Formula, Symmetry, Theory, Theoretical E_g (direct) [eV]
MgCu2HfTe4, I-42m, HSE06 hybrid DFT, 1.865